Relaxed structures from a DFT study of interstitial O near the interface of amorphous ZrO2 on amorphous Al2O3

They can include metastable forms and reference structures, such as a clean host or a free molecule. Learned potentials proposed many of the starting structures, and made any amorphous part.

A periodic cell (Al52O159Zr40), relaxed in r2SCAN:
251
Lattice="11 0 0 0 11 0 0 0 23.5601" pbc="T T T"
Al 3.28 7.098 0.048
O 0.705 4.488 0.13
Zr 0.026 6.538 0.165
Zr 4.623 2.249 0.42
Zr 1.125 9.446 0.366
O 2.342 0.14 0.533
O 9.604 3.084 0.501
O 3.726 5.374 0.516
O 7.112 7.245 0.499
Zr 8.119 1.79 0.809
Zr 4.52 9.914 0.942
O 10.102 8.267 1.055
Zr 8.063 8.897 1.061
O 1.694 7.516 1.238
O 4.412 7.724 1.346
O 8.59 10.939 1.424
O 7.437 4.971 1.576
O 0.859 1.917 1.66
O 6.323 9.786 1.733
Zr 5.342 5.783 1.861
O 4.338 1.068 1.998
O 5.002 3.674 1.988
Zr 0.007 3.77 2.147
O 10.206 5.838 2.104
O 0.803 9.764 2.353
O 6.949 1.629 2.577
O 3.414 9.819 2.597
Zr 2.235 0.591 2.707
O 1.599 4.338 3.066
Zr 10.638 8.064 3.072
O 8.495 8.944 3.13
Zr 2.954 7.929 3.207
O 3.905 6.146 3.333
Zr 8.301 5.329 3.371
O 6.645 6.686 3.374
Zr 7.387 10.788 3.404
Zr 5.173 2.433 3.6
O 9.487 3.565 3.558
O 1.236 7.067 3.907
O 3.252 1.787 4.066
O 6.951 3.939 4.223
O 9.023 0.689 4.25
O 0.871 0.791 4.438
O 9.374 6.94 4.391
O 6.062 9.588 4.457
Zr 2.638 5.007 4.601
O 1.909 10.737 4.598
O 4.423 3.99 4.696
Zr 7.441 7.937 4.873
Zr 8.333 2.502 5.031
O 10.85 8.956 4.984
O 6.456 1.474 5.149
O 3.453 8.383 5.107
O 1.796 3.406 5.645
Zr 10.284 10.774 5.627
O 7.508 6.001 5.748
O 8.463 9.609 5.723
Zr 2.366 1.41 5.993
Zr 5.818 4.79 6.006
Zr 10.868 7.143 6.085
Zr 4.752 9.455 6.129
O 1.583 5.936 6.174
O 4.167 0.453 6.255
O 10 1.943 6.293
O 10.171 5.164 6.296
O 4.152 5.945 6.486
O 7.689 3.459 6.726
O 6.448 8.311 6.657
O 1.146 0.014 6.881
O 4.838 3.278 7.193
Zr 0.735 4.136 7.223
Zr 5.754 1.446 7.421
O 1.079 8.123 7.448
O 7.765 0.805 7.646
Zr 8.483 5.246 7.565
Zr 7.753 9.68 7.63
Zr 2.858 6.923 7.701
O 9.377 7.301 7.683
O 9.859 10.426 7.662
O 1.608 2.378 7.929
O 5.787 10.38 7.925
O 6.419 5.307 8.009
O 3.719 8.785 7.958
Zr 9.531 1.624 8.279
O 9.998 3.737 8.444
Zr 0.74 9.883 8.489
O 1.518 5.477 8.562
O 3.957 1.019 8.862
Zr 5.074 4.234 9.041
O 6.158 2.433 9.223
O 4.08 6.085 9.437
O 0 0.777 9.543
O 8.365 9.268 9.524
Zr 4.3 10.074 9.543
O 8.588 5.589 9.602
Zr 2.245 1.8 9.791
O 3.2 3.674 9.818
Zr 9.468 7.453 9.938
O 2.185 10.442 9.853
O 8.903 2.184 10.148
O 0.043 8.738 10.081
O 5.778 8.518 10.154
O 2.283 7.442 10.299
Zr 2.098 5.363 10.514
Zr 9.601 4.061 10.638
O 0.805 3.724 10.653
O 5.843 10.979 10.67
Zr 5.644 1.913 11.127
O 5.603 4.068 11.08
O 10.666 6.082 11.109
Zr 4.482 7.293 11.092
Zr 7.271 9.626 11.217
Zr 10.185 0.857 11.484
O 3.723 1.604 11.453
O 3.688 9.143 11.477
O 8.464 7.866 11.632
Zr 1.57 8.973 11.597
O 1.296 1.449 11.772
O 8.214 0.346 11.958
O 8.252 4.476 12.166
O 3.253 5.933 12.21
O 6.179 6.586 12.218
O 10.177 2.734 12.291
Al 6.529 4.854 12.292
O 10.947 10.12 12.319
Al 0.888 3.18 12.378
Al 2.751 1.231 12.915
Al 10.785 6.296 12.887
O 6.48 2.125 12.961
O 1.145 7.472 13.042
Al 7.56 7.362 13.143
O 0.698 4.796 13.213
O 6.951 9.112 13.188
O 2.119 10.477 13.406
Al 8.114 1.351 13.54
O 2.235 2.909 13.549
O 9.12 6.329 13.707
O 4.256 0.647 13.829
Al 2.759 6.6 13.816
O 9.815 0.75 13.878
O 6.626 4.642 14.055
Al 8.412 4.566 14.148
O 3.566 8.197 14.146
Al 0.325 10.686 14.074
Al 5.624 1.541 14.422
Al 3.586 10.019 14.431
O 8.646 2.834 14.478
O 7.031 0.477 14.74
O 4.389 5.877 14.669
Al 1.537 4.084 14.845
O 6.782 7.321 14.92
Al 6.858 9.707 14.858
O 0.859 1.203 15.083
Al 10.224 2.128 15.102
Al 4.918 7.543 15.193
Al 5.407 4.629 15.313
O 1.958 5.827 15.255
O 10.82 9.642 15.404
O 10.837 3.835 15.487
O 5.188 9.499 15.455
O 5.217 2.835 15.566
O 8.234 9.179 15.832
O 8.429 5.213 15.973
O 3.053 10.783 15.952
Al 8.207 7.308 16.093
Al 2.19 1.327 16.229
O 2.393 3.185 16.173
O 9.983 7.077 16.39
O 9.642 1.221 16.512
Al 9.329 10.419 16.545
Al 10.242 5.185 16.609
Al 0.058 8.451 16.686
O 4.321 7.366 16.858
Al 2.26 6.242 16.995
O 5.853 4.892 17.067
Al 4.347 10.297 17.169
Al 5.494 2.414 17.331
O 1.626 7.911 17.332
O 5.277 0.743 17.421
O 7.24 2.845 17.537
Al 7.641 4.652 17.506
O 0.716 5.489 17.537
O 7.357 7.165 17.678
Al 8.503 1.652 17.752
O 10.345 9.686 17.82
O 8.019 10.971 17.81
O 2.469 1.533 17.937
Al 2.521 3.377 17.965
Al 5.615 7.628 18.003
O 9.572 4.36 18.104
O 3.186 5.171 18.08
O 5.544 9.353 18.205
O 2.975 10.059 18.386
O 4.392 3.156 18.589
Al 4.897 4.978 18.637
Al 2.131 8.645 18.867
Al 6.904 10.219 18.904
O 1.147 3.528 19.135
Al 0.135 5.033 19.213
O 7.603 5.109 19.247
O 9.117 2.05 19.326
Al 2.672 0.489 19.441
O 5.314 6.583 19.361
Al 10.684 10.361 19.424
Al 8.002 6.947 19.457
O 0.845 0.616 19.739
O 9.732 6.841 19.654
O 7.658 8.83 19.714
Al 8.797 3.83 19.774
O 0.681 8.972 19.841
O 1.119 6.227 20.147
O 3.051 7.898 20.139
O 6.687 0.41 20.273
Al 0.979 2.288 20.387
O 5.33 4.426 20.445
O 2.732 1.977 20.472
Al 3.96 3.196 20.563
Al 0.004 7.535 20.599
O 9.437 10.778 20.57
Al 8.246 1.271 20.716
O 10.239 4.234 20.732
O 3.75 10.614 20.745
Al 2.686 6.287 20.98
O 7.816 3.036 21.054
Al 5.707 6.07 21.172
O 7.262 6.938 21.183
O 2.96 4.503 21.319
Al 5.263 0.285 21.437
Al 7.237 8.675 21.423
Al 3.956 8.855 21.36
O 5.05 2.214 21.581
O 5.648 9.344 21.736
Al 6.355 3.459 21.838
O 4.306 6.93 21.918
O 0.419 2.393 22.088
O 0.048 8.049 22.304
Al 9.513 10.623 22.321
O 8.441 1.001 22.487
Al 10.322 3.842 22.539
O 6.353 5.065 22.596
O 1.929 6.324 22.628
O 8.396 9.285 22.599
O 9.397 5.489 22.931
O 3.096 8.897 23.006
Al 2.464 4.523 23.09
O 0.049 10.946 23.076
O 5.128 0.366 23.217
O 2.742 2.756 23.421
Al 1.248 1.512 23.483
O 6.564 2.705 23.497
Al 7.732 5.696 23.505

A periodic cell (Al52O159Zr40), relaxed in r2SCAN:
251
Lattice="11 0 0 0 11 0 0 0 23.5601" pbc="T T T"
Al 3.286 7.096 0.022
O 0.728 4.466 0.126
Zr 0.052 6.506 0.127
Zr 1.126 9.42 0.321
Zr 4.618 2.248 0.412
O 2.335 0.118 0.529
O 9.627 3.064 0.486
O 3.726 5.376 0.506
O 7.117 7.211 0.485
Zr 8.128 1.824 0.824
Zr 4.479 9.954 0.941
O 10.114 8.204 1.061
Zr 8.089 8.835 1.067
O 1.703 7.515 1.175
O 4.401 7.746 1.333
O 8.552 10.936 1.413
O 0.857 1.89 1.638
O 7.476 4.932 1.55
O 6.303 9.733 1.68
Zr 5.38 5.758 1.826
O 4.409 1.074 1.989
O 5.008 3.669 1.956
O 10.294 5.79 2.093
Zr 0.016 3.748 2.185
O 0.83 9.713 2.334
O 3.408 9.881 2.644
Zr 2.064 0.529 2.735
O 7.056 1.709 2.703
Zr 10.769 7.887 3.047
O 8.485 8.938 3.135
O 1.564 4.192 3.228
Zr 3.071 7.929 3.155
O 4.024 6.148 3.335
O 6.699 6.679 3.31
Zr 7.351 10.75 3.276
Zr 8.295 5.3 3.375
O 9.419 3.484 3.503
Zr 5.093 2.432 3.598
O 1.438 6.914 3.714
O 3.191 1.636 4.086
O 6.91 3.968 4.204
O 9.432 6.876 4.332
O 0.919 0.574 4.397
O 8.838 0.48 4.463
O 6.16 9.657 4.52
O 4.402 3.996 4.631
Zr 2.632 5.151 4.621
Zr 7.449 7.927 4.863
O 0.103 8.839 4.871
Zr 8.159 2.434 4.95
O 3.488 8.438 5.064
O 6.258 1.578 5.214
Zr 10.429 10.621 5.529
O 7.497 6.013 5.729
O 0.114 2.622 5.826
Zr 2.175 1.504 5.915
O 2.186 3.597 5.882
O 8.825 9.088 5.897
Zr 5.767 4.805 5.97
O 9.95 1.845 6.218
O 1.462 6.07 6.157
Zr 10.635 7.247 6.23
Zr 4.723 9.508 6.167
O 4.017 0.453 6.334
O 10.121 5.255 6.391
O 4.076 5.976 6.416
O 6.449 8.363 6.649
O 7.71 3.459 6.657
O 1.181 10.92 6.795
O 4.849 3.338 7.195
Zr 0.747 4.189 7.194
Zr 5.68 1.461 7.413
O 7.77 0.809 7.509
O 0.977 8.164 7.515
Zr 8.434 5.195 7.603
Zr 7.801 9.666 7.621
O 9.876 10.485 7.625
Zr 2.78 6.958 7.664
O 9.289 7.269 7.85
O 3.687 8.803 7.947
O 5.795 10.402 7.944
O 1.552 2.353 8.011
O 6.386 5.356 7.965
Zr 9.478 1.604 8.341
O 9.97 3.674 8.422
Zr 0.72 9.938 8.524
O 1.513 5.534 8.586
O 4.023 1.076 8.956
Zr 5.075 4.276 9.035
O 6.194 2.474 9.188
O 4.068 6.122 9.425
O 8.349 9.312 9.523
Zr 4.304 10.094 9.545
O 10.928 0.735 9.581
O 8.555 5.531 9.647
Zr 2.253 1.842 9.812
O 3.212 3.709 9.812
O 2.191 10.491 9.846
Zr 9.463 7.438 9.982
O 0.026 8.753 10.106
O 8.855 2.159 10.168
O 5.765 8.531 10.155
O 2.272 7.46 10.345
Zr 2.102 5.373 10.516
O 0.811 3.726 10.665
Zr 9.592 4.044 10.65
O 5.829 10.987 10.709
Zr 5.621 1.937 11.083
O 5.615 4.092 11.063
O 10.649 6.077 11.126
Zr 4.466 7.309 11.091
Zr 7.25 9.634 11.228
Zr 10.175 0.828 11.524
O 3.717 1.675 11.501
O 3.682 9.171 11.476
O 8.436 7.875 11.644
Zr 1.567 8.977 11.621
O 1.284 1.443 11.787
O 8.212 0.328 11.983
O 8.257 4.473 12.185
O 3.253 5.933 12.216
O 6.167 6.591 12.223
O 10.164 2.724 12.294
Al 6.531 4.862 12.29
Al 0.875 3.178 12.39
O 10.934 10.105 12.356
Al 2.74 1.238 12.932
O 6.469 2.123 12.931
Al 10.775 6.296 12.906
O 1.138 7.471 13.056
O 0.676 4.793 13.227
Al 7.537 7.369 13.158
O 6.924 9.115 13.202
O 2.11 10.476 13.419
Al 8.102 1.359 13.542
O 2.214 2.91 13.566
O 9.107 6.34 13.717
O 4.242 0.646 13.841
Al 2.76 6.597 13.821
O 9.808 0.751 13.892
O 6.618 4.642 14.053
O 3.566 8.198 14.147
Al 0.321 10.685 14.097
Al 8.405 4.566 14.152
Al 5.612 1.554 14.396
Al 3.581 10.02 14.437
O 8.636 2.835 14.486
O 7.015 0.492 14.741
O 4.382 5.879 14.677
Al 1.527 4.083 14.853
O 6.772 7.312 14.928
Al 6.847 9.726 14.865
O 0.852 1.199 15.097
Al 10.215 2.127 15.113
Al 4.915 7.544 15.198
Al 5.403 4.631 15.312
O 1.954 5.825 15.256
O 10.812 9.64 15.421
O 10.83 3.829 15.497
O 5.183 9.5 15.468
O 5.213 2.836 15.56
O 8.225 9.181 15.829
O 8.426 5.209 15.976
O 3.047 10.778 15.959
Al 8.202 7.307 16.091
Al 2.19 1.325 16.232
O 2.392 3.184 16.176
O 9.976 7.074 16.395
O 9.637 1.215 16.52
Al 10.237 5.182 16.61
Al 9.325 10.413 16.551
Al 0.051 8.445 16.697
O 4.317 7.367 16.864
Al 2.259 6.239 16.994
O 5.854 4.891 17.065
Al 4.351 10.291 17.168
Al 5.493 2.407 17.322
O 1.622 7.906 17.331
O 5.273 0.739 17.428
O 7.236 2.84 17.536
Al 7.64 4.643 17.505
O 0.715 5.484 17.533
O 7.357 7.166 17.68
Al 8.496 1.645 17.757
O 10.333 9.675 17.832
O 8.014 10.964 17.811
O 2.474 1.531 17.937
Al 2.525 3.374 17.962
Al 5.615 7.626 18.006
O 9.575 4.352 18.104
O 3.188 5.171 18.082
O 5.547 9.349 18.216
O 2.977 10.054 18.381
O 4.394 3.154 18.584
Al 4.901 4.974 18.632
Al 2.135 8.642 18.86
Al 6.91 10.21 18.913
O 1.153 3.522 19.129
Al 0.139 5.026 19.206
O 7.609 5.105 19.245
O 9.115 2.046 19.328
Al 2.678 0.482 19.434
O 5.319 6.576 19.362
Al 10.683 10.357 19.431
Al 8.008 6.941 19.453
O 9.738 6.831 19.648
O 0.849 0.608 19.732
O 7.672 8.822 19.72
Al 8.805 3.827 19.773
O 0.689 8.97 19.839
O 1.127 6.223 20.13
O 3.062 7.891 20.125
O 6.697 0.41 20.272
Al 0.986 2.28 20.374
O 5.346 4.415 20.438
O 2.739 1.969 20.468
Al 3.973 3.183 20.547
Al 0.013 7.529 20.584
O 9.439 10.777 20.581
Al 8.252 1.272 20.724
O 10.254 4.224 20.726
O 3.757 10.609 20.733
Al 2.699 6.277 20.953
O 7.832 3.04 21.064
Al 5.715 6.06 21.167
O 7.272 6.925 21.185
O 2.976 4.494 21.3
Al 3.969 8.851 21.341
Al 5.27 0.277 21.425
Al 7.246 8.663 21.427
O 5.061 2.206 21.57
O 5.658 9.34 21.711
Al 6.359 3.448 21.833
O 4.316 6.927 21.909
O 0.426 2.373 22.074
O 0.059 8.043 22.288
Al 9.498 10.624 22.333
O 8.436 1.004 22.498
Al 10.341 3.82 22.532
O 6.349 5.051 22.599
O 1.94 6.307 22.597
O 8.403 9.268 22.61
O 9.413 5.468 22.916
O 3.1 8.901 22.981
Al 2.476 4.513 23.069
O 0.037 10.937 23.08
O 5.113 0.359 23.2
O 2.739 2.744 23.405
Al 1.258 1.497 23.464
O 6.569 2.69 23.499
Al 7.749 5.668 23.485

A periodic cell (Al52O159Zr40), relaxed in r2SCAN:
251
Lattice="11 0 0 0 11 0 0 0 23.5601" pbc="T T T"
O 0.736 4.51 0.091
Zr 0.033 6.529 0.187
Zr 1.154 9.483 0.261
O 2.345 0.148 0.448
Zr 4.635 2.25 0.434
O 9.627 3.075 0.477
O 3.882 5.355 0.481
O 6.944 7.163 0.527
Zr 8.114 1.804 0.802
O 9.821 8.092 1.004
Zr 7.904 8.856 1.036
Zr 4.414 10.009 1.012
O 1.35 7.665 1.419
O 4.327 7.734 1.426
O 8.508 10.913 1.364
O 0.872 1.912 1.599
O 7.482 4.929 1.593
O 6.207 9.767 1.786
Zr 5.434 5.729 1.925
O 4.282 1.03 1.978
O 5.018 3.629 2.037
Zr 0.001 3.753 2.141
O 10.222 5.713 2.097
O 0.55 9.983 2.185
O 6.899 1.599 2.53
O 3.149 9.811 2.61
Zr 2.011 0.594 2.749
Zr 10.638 8.216 2.881
O 1.651 4.263 3.045
O 8.479 8.985 3.093
Zr 2.996 7.86 3.213
Zr 8.403 5.32 3.396
O 3.969 6.08 3.375
O 6.738 6.663 3.372
Zr 7.394 10.787 3.381
O 9.48 3.447 3.483
Zr 5.168 2.312 3.612
O 1.222 7.059 3.878
O 3.28 1.552 4.112
O 8.976 0.674 4.31
O 7.028 3.957 4.255
O 9.469 7.006 4.331
O 0.959 0.75 4.474
O 6.131 9.613 4.503
Zr 2.709 4.873 4.595
O 4.46 3.853 4.72
O 0.052 9.108 4.761
Zr 7.513 7.938 4.902
O 6.466 1.5 5.148
Zr 8.361 2.524 5.097
O 3.453 8.396 5.071
Zr 10.382 10.834 5.584
O 1.837 3.339 5.661
O 10.215 4.712 5.694
Zr 0.204 7.26 5.683
O 7.542 6.007 5.797
O 8.642 9.431 5.797
Zr 2.358 1.37 5.996
Zr 5.849 4.73 6.012
O 1.668 5.866 6.096
Zr 4.787 9.417 6.164
O 4.196 0.392 6.27
O 10.054 1.938 6.32
O 4.182 5.897 6.453
O 6.448 8.285 6.642
O 10.167 5.759 6.74
O 7.639 3.474 6.786
O 1.309 10.842 6.799
O 4.849 3.216 7.206
Zr 0.67 4.084 7.194
Zr 5.791 1.373 7.431
O 1.036 8.06 7.363
O 7.802 0.752 7.596
O 9.952 10.432 7.637
Zr 8.319 5.304 7.722
Zr 2.871 6.842 7.688
Zr 7.851 9.499 7.709
O 1.531 2.351 7.931
O 3.703 8.722 7.945
O 6.32 5.303 8.048
O 5.826 10.316 7.97
O 8.766 7.529 8.064
Zr 9.518 1.579 8.289
O 9.932 3.749 8.407
O 1.537 5.414 8.517
Zr 0.745 9.822 8.473
O 3.906 0.964 8.843
Zr 5.006 4.137 9.054
O 6.131 2.358 9.258
O 4.055 6.028 9.421
O 0.018 0.746 9.55
Zr 4.292 10.032 9.529
O 8.521 5.551 9.723
O 8.46 9.573 9.701
Zr 2.211 1.741 9.787
O 3.15 3.634 9.819
O 2.174 10.39 9.866
Zr 9.383 7.507 10.026
O 8.91 2.159 10.149
O 5.809 8.488 10.146
O 0.043 8.698 10.06
O 2.259 7.415 10.249
Zr 2.055 5.356 10.492
O 0.759 3.723 10.662
Zr 9.584 4.04 10.662
O 5.742 10.953 10.73
O 5.587 4.041 11.09
O 10.635 6.082 11.12
Zr 4.496 7.243 11.059
Zr 5.633 1.889 11.183
Zr 7.223 9.679 11.268
Zr 10.146 0.82 11.482
O 3.697 1.611 11.454
O 3.683 9.072 11.465
Zr 1.561 8.941 11.576
O 8.375 7.896 11.681
O 1.269 1.43 11.776
O 8.144 0.413 12.008
O 8.241 4.443 12.214
O 3.224 5.934 12.193
O 6.147 6.553 12.239
O 10.156 2.696 12.307
Al 6.514 4.82 12.315
O 10.926 10.093 12.318
Al 0.863 3.163 12.38
Al 2.729 1.226 12.914
Al 10.758 6.286 12.897
O 6.449 2.162 13.015
O 1.129 7.457 13.038
O 0.658 4.779 13.226
Al 7.495 7.368 13.178
O 6.894 9.121 13.24
O 2.108 10.465 13.406
O 2.22 2.91 13.544
Al 8.097 1.372 13.581
O 9.088 6.341 13.722
O 4.245 0.641 13.824
Al 2.739 6.599 13.805
O 9.791 0.727 13.902
O 6.605 4.631 14.086
Al 0.311 10.674 14.068
Al 8.395 4.566 14.167
O 3.545 8.194 14.165
Al 5.595 1.542 14.447
Al 3.57 10.017 14.438
O 8.646 2.838 14.515
O 4.363 5.858 14.668
O 7.005 0.494 14.784
Al 1.52 4.09 14.84
O 6.749 7.302 14.943
Al 6.834 9.726 14.896
O 0.859 1.203 15.063
Al 10.229 2.126 15.105
Al 4.892 7.526 15.195
Al 5.379 4.613 15.331
O 1.935 5.835 15.255
O 10.819 9.642 15.415
O 10.836 3.833 15.513
O 5.164 9.501 15.488
O 5.193 2.811 15.617
O 8.223 9.174 15.838
O 8.425 5.217 15.984
O 3.061 10.811 15.96
Al 8.206 7.296 16.077
Al 2.176 1.342 16.222
O 2.381 3.195 16.169
O 9.979 7.079 16.393
O 9.673 1.223 16.526
Al 9.327 10.422 16.542
Al 10.243 5.189 16.622
Al 0.048 8.452 16.697
O 4.288 7.338 16.857
Al 2.263 6.257 16.991
O 5.84 4.897 17.074
Al 4.333 10.292 17.18
O 1.621 7.924 17.345
Al 5.498 2.388 17.373
O 5.301 0.709 17.527
Al 7.626 4.674 17.518
O 7.239 2.854 17.569
O 0.707 5.524 17.564
Al 8.524 1.67 17.749
O 7.355 7.145 17.665
O 10.33 9.684 17.829
O 8.009 10.996 17.78
O 2.448 1.543 17.933
Al 2.503 3.386 17.961
Al 5.607 7.602 17.982
O 9.562 4.37 18.112
O 3.166 5.17 18.082
O 5.514 9.319 18.201
O 2.961 10.069 18.397
O 4.37 3.15 18.587
Al 4.871 4.967 18.63
Al 6.852 10.265 18.846
Al 2.118 8.658 18.878
O 1.131 3.551 19.132
Al 0.122 5.064 19.235
O 9.157 2.039 19.323
O 7.605 5.131 19.265
O 5.299 6.569 19.342
Al 2.652 0.509 19.438
Al 8.029 6.979 19.424
Al 10.661 10.366 19.432
O 9.757 6.854 19.646
O 7.672 8.875 19.635
O 0.826 0.621 19.733
Al 8.792 3.826 19.764
O 0.672 8.984 19.857
O 1.101 6.22 20.246
O 3.033 7.91 20.165
O 6.677 0.425 20.253
Al 0.946 2.299 20.363
O 5.313 4.415 20.427
O 2.703 2 20.47
Al 3.935 3.209 20.578
Al 0 7.556 20.628
O 9.419 10.762 20.591
Al 8.247 1.261 20.697
O 10.221 4.238 20.733
O 3.723 10.648 20.753
O 7.79 3.008 21.001
Al 2.689 6.309 21.017
Al 5.782 6.056 21.105
O 7.284 6.996 21.13
O 2.959 4.537 21.348
Al 7.236 8.73 21.332
Al 3.968 8.903 21.328
Al 5.26 0.3 21.433
O 5.029 2.217 21.588
O 5.652 9.38 21.651
Al 6.354 3.445 21.812
O 4.396 6.939 21.87
O 0.424 2.405 22.071
O 0.092 8.078 22.334
Al 9.461 10.62 22.351
O 8.417 1.019 22.478
Al 10.336 3.853 22.531
O 6.444 5.058 22.511
O 8.327 9.284 22.596
O 2.044 6.404 22.749
O 9.402 5.502 22.935
O 3.168 8.883 23.018
O 0.031 10.946 23.026
Al 2.513 4.552 23.123
O 5.128 0.354 23.222
Al 1.281 1.535 23.43
O 2.765 2.781 23.425
O 6.563 2.722 23.486
Al 7.739 5.675 23.525
Al 3.567 7.075 23.495
